Computed values

substitutional Mn at the Rh site of the Σ5 (310)[001] symmetric tilt grain boundary in CsCl-type RhAl, solute swapped for a Rh atom 1.3 Å from the plane of the boundary, one per 0.84 nm² of boundary area; r2SCAN meta-GGA (remark: not checked against measurements); segregation energy E_seg (zero: solute substituting in bulk RhAl, negative: bound): -0.81 eV